Crystal & Case & Functional & Remark & BDE(0 K) [eV] \\
\hline
reaction Ga(SiCl₃)Cl₂(g) → GaCl₂(g) + SiCl₃(g) & - & CCSD(T)//ωB97X-D3(BJ) & not checked against measurements & 2.92 \\
the gas-phase dissociation SiCl3(NEtMe) → SiCl2(NEtMe) + Cl & - & CCSD(T)//ωB97X-D3(BJ) & not checked against measurements & 4.74 \\
gas-phase dissociation Ti(tBu)(OMe)3 → Ti(OMe)3 + tBu & - & ωB97M-V//ωB97X-D3(BJ) & not checked against measurements & 1.97 \\
gas-phase dissociation BMe2(CH2Ph) → BMe(CH2Ph) + CH3 & - & r2SCAN-D4//ωB97X-D3(BJ) & not checked against measurements & 4.09 \\
reaction WF₅(NiPr₂)(g) → WF₄(NiPr₂)(g) + F(g) & - & B2GP-PLYP-D3(BJ)//ωB97X-D3(BJ) & not checked against measurements & 4.49 \\
MoCl₅·OC4H8 → MoCl₄·OC4H8 + Cl, isolated molecules & thf: tetrahydrofuran & PBE0-D3(BJ)//ωB97X-D3(BJ) & not checked against measurements & 1.83 \\
gas-phase dissociation Ge(OH)(iPr-amd) → Ge(iPr-amd) + OH & iPr-amd: N,N'-diisopropylacetamidinato & r2SCAN-D4//ωB97X-D3(BJ) & not checked against measurements & 3.99 \\
gas-phase Pt(OH)(CF3COCHCOCF3) → Pt(OH) + CF3COCHCOCF3 & hfac: hexafluoroacetylacetonato & r2SCAN-D4//ωB97X-D3(BJ) & not checked against measurements & 3.71 \\
gas-phase dissociation MnCp(CO)2(N2) → MnCp(CO)(N2) + CO & - & r2SCAN-D4//ωB97X-D3(BJ) & not checked against measurements; the double hybrid and the other functionals disagree; a ground state's spin is unsure & 2.17 \\
gas-phase dissociation Cr(CO)4(NCMe) → Cr(CO)4 + MeCN & NCMe: acetonitrile & ωB97M-V//ωB97X-D3(BJ) & not checked against measurements & 1.30 \\
gas-phase dissociation GeMe3(dmp) → GeMe2(dmp) + CH3 & dmp: 3-dimethylaminopropyl & ωB97M-V//ωB97X-D3(BJ) & not checked against measurements & 3.40 \\
the gas-phase dissociation CrO2(OH)(OtBu) → CrO2(OtBu) + OH & - & B2GP-PLYP-D3(BJ)//ωB97X-D3(BJ) & not checked against measurements; the double hybrid and the other functionals disagree; spin-contaminated & 6.10 \\
the gas-phase dissociation Co(allyl)(CO)2 → Co(allyl)(CO) + CO & - & CCSD(T)//ωB97X-D3(BJ) & not checked against measurements; some of this molecule's thresholds have a large triples correction & 2.17 \\
gas-phase dissociation Pt(CO)3(PMe3) → Pt(CO)3 + PMe3 & - & B2GP-PLYP-D3(BJ)//ωB97X-D3(BJ) & not checked against measurements & 1.45 \\